1. D022 TiAl3 (I4/mmm), (100) surface, 9.5 Å film: GGA-PBEsol WF 4.40 eV
2. Ga<sub>3</sub>P<sub>2</sub>As (P3m1, #156), (11-20) facet, film thickness 5.8 Å: LDA electron affinity χ 5.24 eV
3. ZnSiS<sub>3</sub> (R3m, #160), free-standing 2D crystal, 2-layer stack: optB88-vdW D(E) averaged from about 0.2 eV below to about 0.2 eV above E<sub>F</sub> 0.256 states/eV per atom
4. MgSn<sub>3</sub>O<sub>4</sub>, free-standing 2D crystal: GGA-PBEsol (remark: doubtful) electron affinity χ 2.79 eV
5. ZnSiN2 (P3m1), Sb substituting for Si, under +1.2% of biaxial strain in the (0001) plane (on the ordered crystal's own axes), 1 in 9: LDA total magnetic moment per cell 0.909 μB, highest spin moment of any atom 0.193 μB
6. B<sub>2</sub>NP (R3m, #160), (11-20) facet, film thickness 7.2 Å: vdW-DF ionization potential (IP) 5.18 eV
7. K<sub>4</sub>AgAuP<sub>2</sub> (C2/m, #12): PBE+D3(BJ) modulus of rigidity (Hill average) 15.04 GPa, E<sub>Hill</sub> 38.86 GPa, Γ-point frequency of the computational cell's topmost phonon branch 307.8 cm⁻¹, ν<sub>H</sub> 0.292, polycrystalline P-wave velocity 3.548 km/s, v<sub>t</sub> (polycrystal) 1.923 km/s
8. InGaNSb (R3m), (11-20) surface, 7.8 Å film: PW91 electron affinity χ 4.27 eV
9. K2ReICl5 (I4mm): RPBE (remark: doubtful: it includes the strain energy of another functional's geometry) mixing enthalpy with respect to Fm-3m K<sub>2</sub>ReI<sub>6</sub> and Fm-3m K<sub>2</sub>ReCl<sub>6</sub> 15.06 meV atom⁻¹
10. α′-Ga<sub>2</sub>S<sub>3</sub> (Cc, #9), Cl<sub>S</sub> center (site 3 of 3), substituted fraction x = 1/18: MACE-MPA-0 (machine-learned potential) ΔE<sub>sub</sub> -0.67 eV
11. HfSSe, neutral S-on-Se antisite in a sheet, 36-atom cell: HSE calculated widest gap in the density of states around E<sub>F</sub> 1.537 eV, calculated E<sub>LUMO</sub> − E<sub>HOMO</sub> 1.537 eV
12. 1T-PtSe2 (P-3m1): GGA-PBEsol D(E) averaged from about 0.2 eV below to about 0.2 eV above E<sub>F</sub> 0.254 states/eV per atom
13. MoCrB<sub>2</sub> (I4<sub>1</sub>md, #109), (110) facet, film thickness 6.4 Å: WC (remark: doubtful) WF 4.80 eV
14. YInN<sub>2</sub> (P4/mmm, #123): GGA-PBEsol Γ-point frequency of the computational cell's topmost phonon branch 463.9 cm⁻¹, mixing enthalpy with respect to Fm-3m YN and Fm-3m InN 41.53 meV atom⁻¹
15. ordered Si<sub>0.5</sub>Ge<sub>0.1</sub>Sn<sub>0.4</sub> (Cm, #8): GGA-PBEsol (remark: doubtful: it includes the strain energy of another functional's geometry) formation energy per atom 0.11 eV atom⁻¹
16. NaSrAs (P-62m, #189), (10-10) facet, film thickness 13.5 Å: WC electron affinity χ 1.47 eV
17. 2H-Ag, (10-10) facet, film thickness 12.4 Å: SCC-DFTB (tight binding) surface formation energy 1.11 J m-2 [expt.: Ag (Fm-3m): mean surface energy 1.14 J/m² (crystal-vapour)]
18. Ta<sub>2</sub>O<sub>5</sub> (Cmmm, #65): GGA-PBE unit-cell edge length a 3.866 Å, b-axis lattice constant 13.14 Å, c lattice constant 3.886 Å
19. HfIr<sub>3</sub> (Pm-3m, #221), Pt<sub>Ir</sub> center, substituted fraction x = 1/24: PET-OMAD-S (machine-learned potential) ΔE<sub>sub</sub> -0.47 eV
20. spinel MnRh<sub>2</sub>O<sub>4</sub>, Rh<sub>Mn</sub><sup>0</sup> center, 28-atom supercell: GGA-PBEsol total magnetic moment per cell 1.998 μB, highest spin moment of any atom 4.146 μB
21. Hf<sub>3</sub>ZrS<sub>5</sub>Se<sub>3</sub> (Pm, #6), free-standing 2D crystal, 2-layer stack: r²SCAN+rVV10 calculated band gap 0.99 eV
22. ordered Sn<sub>0.1</sub>Ge<sub>0.6</sub>Si<sub>0.3</sub> (R3m, #160), V<sub>Ge</sub><sup>0</sup> center (site 4 of 6), 30-atom supercell: GFN1-xTB (tight binding) D(E) averaged from about 0.4 eV below to about 0.4 eV above E<sub>F</sub> 0.280 states/eV per atom
23. Sc<sub>2</sub>In (P6<sub>3</sub>/mmc, #194): GGA-PBEsol D(E) averaged from about 0.2 eV below to about 0.2 eV above E<sub>F</sub> 1.375 states/eV per atom
24. GaAl4P5 (I-4): PBE+D3(BJ) (remark: doubtful) electron effective mass 0.34 mₑ
25. ordered Mg<sub>0.75</sub>Zn<sub>0.25</sub>O (P3m1, #156): revPBE calculated band gap 2.48 eV
26. Ge<sub>2</sub>InSbTe<sub>5</sub> (P3m1, #156), V<sub>Ge</sub><sup>0</sup> center (site 2 of 2), 36-atom supercell: r²SCAN+rVV10 mean outward relaxation of the nearest neighbours around the defect -0.096 Å, displacement d<sub>max</sub> of the most displaced host atom 0.203 Å
27. ordered HgS<sub>0.5</sub>Te<sub>0.5</sub> (R3m, #160), (11-20) facet, film thickness 6.6 Å: GGA-PBEsol calculated band gap 0.74 eV
28. ScInN2 (Pmmn): GGA-PBEsol unit-cell edge length a 3.243 Å, b-axis lattice constant 4.571 Å, c lattice constant 6.404 Å, mass per unit volume 6.569 g/cc, mean nearest-neighbour (NN) spacing 2.237 Å, shortest nearest-neighbor distance 2.198 Å
29. quartz (SiO<sub>2</sub>) (P3<sub>1</sub>21, #152), (0001) facet, film thickness 11.0 Å: GGA-PBE electron affinity χ 4.72 eV [expt.: SiO2 (amorphous): electron affinity 0.9 eV (298 K)]
30. chalcopyrite NaPN2 (I-42d), Sb substituting for P, 1 in 8: GGA-PBE ΔE<sub>sub</sub> 4.56 eV
31. NbWSSe<sub>3</sub> (P3m1, #156), V<sub>Se</sub><sup>0</sup> center (site 1 of 3), 24-atom supercell, referenced to the pure elements: rev-vdW-DF2 defect formation energy 2.23 eV
32. LiCrSSe (R3m, #160), (11-20) facet, film thickness 5.4 Å: r²SCAN (remark: doubtful: it includes the strain energy of another functional's geometry) surface formation energy 1.00 J m-2